Computed values

Compound & System & Method & Remark & Result \\
\hline
F-terminated Si(100)-(2×1) (one F per dimer atom) & etch step (*Si)2(*SiF)CF + HF(g) → (*Si)(*SiF)CHF + *SiF (HF breaking the C-Si back bond; C in place of the reacting Si atom), periodic slab with a lateral area of 1.18 nm² & HSE06-D3(BJ)//r2SCAN+rVV10 & not checked against measurements & adsorption energy before reaction (negative if bound) -0.30 eV; reaction energy (from the separated reactants to the product) -0.78 eV \\
α-cristobalite SiO$_{2}$(101) with a single-silanol density of 4.9 nm⁻² & reaction O-H* + BMe3 → O-BMe2* + CH4 (first ligand exchange), periodic cell with a 1.63 nm² cross section & HSE06-D3(BJ)//r2SCAN+rVV10 with a CCSD(T) cluster correction & not checked against measurements & adsorption energy before reaction (negative if bound) -0.42 eV; reaction energy (from the separated reactants to the separated products) -1.61 eV; reaction energy (from the separated reactants to the adsorbed products, before desorption) -1.75 eV; desorption energy of the gaseous product 0.15 eV \\